formula  symmetry  system  functional  remark  ionization potential [eV]
In3Ga3STe5  Cm  two-dimensional (2D) nanosheet, 2 ML  r²SCAN+D3(BJ)  doubtful  5.24
(11-20) InMnVF6 surface  P312  d_slab = 11.0 Å  r2SCAN meta-GGA  -  5.28
ordered WS1.5Te0.5  C2/m  two-dimensional (2D) nanosheet, 2 ML  r²SCAN+D3(BJ)  -  4.40
(100) Ba2YTaO6 surface  I4/m  d_slab = 11.8 Å  MS1  -  5.58